DFT results

At the MS0 level, Ta2MoC2Si (I4mm) shows a N(E) within ~0.2 eV of E_F of 0.454 states/eV per atom. At the SevenNet-l3i5 (machine-learned potential) level, Rb5NaC2O6F2 (Pm, No. 6) shows a volume of 19.4 Å³ per atom.